## Pd13In3 (Amm2), Cd substituting for In (next to 1 In and 11 Pd), 1 in 6
PBEsol results
substitution energy: 0.73 eV

## monoclinic barium orthotitanate, calcium-for-barium substitution (8-fold site), 1 in every 8 substituted
r2SCAN+rVV10 results
remark: doubtful: it includes the strain energy of another functional's geometry
substitution energy: 0.16 eV

## WMoS2Se2 (P3m1), As substituting for Se (next to 3 Mo), 1 in 8
HSE06+D3(BJ) results
remark: doubtful: it includes the strain energy of another functional's geometry
substitution energy: 1.68 eV

## FeCo2Ni (P3m1), Cr substituting for Fe (next to 9 Fe and 3 Ni), 16.7% Cr
SOGGA results
density of states within about 0.4 eV of the Fermi level: 1.113 states/eV per atom
spin polarisation near the Fermi level: -46.21 %
net spin moment of the cell: 34.93 μB
largest spin moment on one atom: 2.462 μB

## AgZn₇Ga₄ (P3̄m1, No. 164), magnesium-for-silver substitution, 1 in every 4 substituted
r2SCAN results
density of states within about 0.4 eV of the Fermi level: 0.257 states/eV per atom

## Nb2WSi2 (P4/mbm), (100) surface, 13.1 Å film
HSE12s results
calculated band gap: 0.00 eV

## AuAg₂In (P3̄m1, No. 164), neutral gold vacancy, vs. pure elements, 36 atoms/cell
HSE06 results
remark: doubtful: it includes the strain energy of another functional's geometry
formation energy: 0.88 eV

## calcium indium sulfide (CaIn₂S₄) (I422, No. 97)
r2SCAN results
formation energy: -1.15 eV per atom

## ordered In₀.₅Al₀.₅O (R3̄m, No. 166), germanium-for-aluminum substitution, 1 in every 7 substituted
SG4 results
substitution energy: 3.64 eV

## RhPd₂Cu₅ (Fmmm, No. 69), platinum-for-rhodium substitution, 1 in every 4 substituted
r2SCAN results
lattice constant a: 5.399 Å
lattice constant b: 5.398 Å
lattice constant c: 14.03 Å
mean distance from the doped site to its 12 nearest neighbours: 2.613 Å
change in volume per atom: 0.349 %

## Bi₂OS₂ (P4/nmm, No. 129)
r2SCAN+D3(BJ) results
onset of strong absorption (10 per μm): 1.645 eV
reflectance at 589 nm: 44.39 %
refractive index at 589 nm: 4.296
extinction coefficient at 589 nm: 1.688
refractive index at 193 nm: 1.241
extinction coefficient at 193 nm: 2.196

## PdNiSb (F-43m), (110) surface, 4.1 Å film
MACE-MPA-0 (machine-learned potential) results
surface energy: 0.93 J/m²